{"compound": "Ti4C2SnPb", "space_group": "P2/m", "method": "HSE12s", "vL (polycrystal) [km/s]": 5.582, "polycrystalline transverse sound velocity [km/s]": 3.020, "Debye temperature from elastic wave velocities [K]": 405.9}
{"compound": "SrCaRuCuZn6", "space_group": "Cm", "method": "AM05", "remark": "doubtful: it includes the strain energy of another functional's geometry", "formation energy per atom [eV/atom]": 0.01}